Simulation summary

DFT (r2SCAN) run on CsTlRuBr6 in P4/nmm finished: formation energy per atom = -1.07 eV atom⁻¹
PET-OMat-S (machine-learned potential) run on ZrCoSi in P63mc finished: lowest zone-center optical phonon frequency (negative if imaginary) = 102.3 cm^-1
hybrid DFT (HSE06) run on cubic BeZn3Se4 in P-43m, uniaxial strain ∥ [001]: -3% finished: effective mass of electrons = 0.16 m0
DFT (PBEsol) run on Y2AsSb in P3m1 finished: volume = 26.6 Å³/atom